Computed values

Crystal & System & Method & Remark & Result \\
\hline
a-InGaO (In:Ga = 1:2) & In atom (bonded to 5 O; to 6 O without the defect; 3.72 Å from the defect) at an O vacancy (charge +2; the missing O was bonded to 4 In; nearest metals In at 2.0 Å, In at 2.2 Å, In at 2.5 Å, Ga at 3.2 Å and In at 3.5 Å) & r2SCAN & such values missed their lab check, which had only other elements; a learned potential made the glass; includes a lasting rearrangement of the glass & quadrupole coupling C_Q of ¹¹⁵In -411 MHz; field-gradient asymmetry η 0.42 \\
amorphous InGaZnO_x (In/Ga/Zn molar ratio 5/1/3) & In atom (bonded to 6 O; 2.72 Å from the defect) at interstitial H (charge -1; as H on metal; nearest metals In at 1.8 Å, Zn at 1.9 Å, In at 2.7 Å, Zn at 2.8 Å and Zn at 3.6 Å) & LAK on r²SCAN geometries & such values missed their lab check, which had only other elements; a learned potential made the glass; usually not the lowest form at this charge & quadrupole coupling C_Q of ¹¹⁵In -189 MHz \\